First-principles data

formula & symmetry & case & method & calculated bandgap energy [eV] \\
\hline
HfZrTi2S4Se4 & C2/m & at 3 GPa & HSE06+D3(BJ) & 0.0 \\
SrCaIrAuIn4 & P1 & - & HSE12 & 0.0 \\